Calculated properties

Task: estimate the GGA-PBEsol result for B at the C position (next to 1 Al and 3 W) in tungsten aluminum carbide (WAlC2) [No. 156] (1 in 18).
Answer: DOS within ~0.4 eV of EF 0.357 states/eV per atom

Task: estimate the SevenNet-l3i5 (machine-learned potential) result for lanthanum platinum gallium germanide (La2Pt2GaGe5) [No. 38].
Answer: ΔHf -0.79 eV per atom

Q: What does r2SCAN+D3(BJ) give for TiAg4 [Immm]?
A: The theoretical electronic band gap is 0.00 eV.

Task: estimate the HSE06+D3(BJ) result for BrCl3W [No. 12] (remark: doubtful).
Answer: theoretical widest DOS gap near the Fermi level EF 1.093 eV

Q: What does HSE12s give for the (11-20) surface plane of niobium indium sulfide (NbInS2) [No. 187] (8.2 Å film) (remark: doubtful: it includes the strain energy of another functional's geometry)?
A: The γ_surf is 1.22 J m⁻².

Q: What does r2SCAN+D3(BJ)-ATM give for D024 Pt3Zr [No. 194]?
A: The DOS within ~0.4 eV of EF is 0.188 states/eV per atom.

Task: estimate the SG4 result for lanthanum copper platinum germanide (La2Cu3PtGe4) [No. 115].
Answer: DOS within ~0.4 eV of EF 0.434 states/eV per atom

Q: What does mBEEF give for FHK2 [No. 166]?
A: The theoretical electronic band gap is 4.32 eV.

Task: estimate the GGA-PBEsol result for hafnium sulfide (Hf2S) [No. 164].
Answer: DOS within ~0.4 eV of EF 0.337 states/eV per atom, G_VRH 62.16 GPa, polycrystalline Young's modulus (Hill) 163.1 GPa, elastic modulus C11 217.5 GPa, elastic modulus C12 92.61 GPa and elastic modulus C13 115.6 GPa

Q: What does HSE give for neutral interstitial O in potassium titanium niobium oxide (K3TiNb2O9) [No. 164] (30-atom cell, from the pure elements) (remark: doubtful: it includes the strain energy of another functional's geometry)?
A: The E_form is -0.90 eV.

Task: estimate the r²SCAN result for Mg substituting for Nb in A15 Nb3Ge [Pm-3n] (8.33% Mg).
Answer: lattice constant a 5.156 Å, ⟨dNN⟩ (dopant site, 14-fold coordination) 3.030 Å and per-atom volume change ΔV/V0 0.531 %

Q: What does GGA-PBEsol give for a neutral O interstitial in Hf4CuSi [P4/mcc] (24-atom cell, from the pure elements)?
A: The E_form is -4.21 eV.

Q: What does PET-OMat-S (machine-learned potential) give for Co at the Mn position in intermetallic MnPtPd2 [No. 123] (1 in 8)?
A: The substitution energy E_sub is 1.23 eV.

Q: What does TM give for AgCdCuGeTe4 [No. 5]?
A: The theoretical electronic band gap is 0.00 eV.

Task: estimate the PBEsol+SOC result for the (110) surface of ZrNbMn2 [P4/mmm] (4.3 Å film).
Answer: γ_surf 2.22 J m⁻²

Q: What does GGA-PBEsol give for the (010) surface plane of tin zinc oxide (SnZnO2) [No. 6] (8.5 Å film)?
A: The γ_surf is 0.62 J m⁻².

Q: What does PET-OMat-S+D3(BJ) (machine-learned potential) give for barium lanthanum copper sulfide (BaLaCuS3) [No. 63]?
A: The G_VRH is 23.11 GPa, the polycrystalline Young's modulus (Hill) is 60.38 GPa, the ν_VRH is 0.306, the aggregate compressional wave velocity VP is 4.082 km s⁻¹, the S-wave velocity of the polycrystalline material is 2.157 km s⁻¹ and the Debye temperature from elastic constants is 247.9 K.

Q: What does LMBJ give for Ca3Ge2S8Sr [No. 5]?
A: The harmonic mean of the directional hole effective masses is 1.114 mₑ.

Task: estimate the HSE result for a neutral Cu-on-Zr antisite (8-fold site) in intermetallic Zr4RhCu3 [No. 166] (32-atom cell).
Answer: DOS within ~0.4 eV of EF 0.619 states/eV per atom

Q: What does GGA-PBEsol give for a neutral missing In atom (site 2 of 2) in scandium indium aluminum nitride (Sc4In2AlN7) [No. 8] (42-atom cell, from the pure elements) (remark: doubtful)?
A: The E_form is 4.71 eV.

Task: estimate the GGA-PBEsol result for intermetallic Mg2YPd4Zn [No. 166].
Answer: DOS within ~0.4 eV of EF 0.428 states/eV per atom

Q: What does rev-vdW-DF2 give for a (111)-oriented film of Nb (about 11 Å thick)?
A: The DOS within ~0.2 eV of EF is 0.886 states/eV per atom.

Task: estimate the r2SCAN+rVV10 result for the (100) surface plane of BeCN2 [No. 119] (8.9 Å film).
Answer: CBM depth below vacuum 1.92 eV

Task: estimate the r²SCAN result for Sn at the As position (site 4 of 4) in ordered In0.875Ga0.125As [No. 3] (1 in 16) (remark: doubtful).
Answer: substitution energy E_sub 1.55 eV

Task: estimate the BEEF-vdW result for magnesium silver chloride (MgAgCl3) [No. 11] (remark: doubtful).
Answer: harmonic mean of the directional hole effective masses 2.020 mₑ

Task: estimate the r2SCAN+D4 result for the (100) surface plane of ordered Mg0.25Zn0.75O [No. 139] (10.6 Å film).
Answer: CBM depth below vacuum 3.18 eV

Q: What does r2SCAN+SOC give for a neutral Ir-on-Ga antisite in intermetallic Zr4IrGa [No. 124] (24-atom cell)?
A: The DOS within ~0.4 eV of EF is 1.134 states/eV per atom.

Q: What does GGA-PBEsol give for the (10-10) surface plane of intermetallic La4AuAg2Ga [No. 166] (6.1 Å film)?
A: The theoretical electronic band gap is 0.00 eV.

Task: estimate the EV93 result for the neutral C interstitial in intermetallic Pt3Cu8 [No. 12] (33-atom cell).
Answer: DOS within ~0.4 eV of EF 0.369 states/eV per atom

Task: estimate the HSE12s result for a (11-20)-oriented film of lanthanum iron silicide (LaFe2Si) (about 8 Å thick (on the ordered crystal's own axes), with Mn for the outermost Fe).
Answer: net spin moment 1.59 Bohr magnetons per atom

Task: estimate the r2SCAN+SOC result for Al6Ga2N7P [No. 156].
Answer: DOS within ~0.4 eV of EF 0.054 states/eV per atom

Task: estimate the HSE12s result for Cs substituting for Rb in RbMo3S3 [P63/m] (1 in 4) (remark: doubtful: the cell isn't fully relaxed).
Answer: theoretical HOMO-LUMO energy gap ΔEHL 0.066 eV